DFT results

r²SCAN+rVV10 predicts that rhombohedral Ba$_{6}$Cd$_{2}$As$_{2}$S$_{5}$ [R$\bar{3}$m] has a modulus of elasticity in shear of 28 GPa and a modulus of elasticity of 70 GPa. GGA-PBEsol predicts that cubic CaHf$_{8}$Zr$_{12}$Nb$_{6}$N$_{27}$ [Fm$\bar{3}$m] has a modulus of elasticity in shear of 162 GPa and a modulus of elasticity of 408 GPa.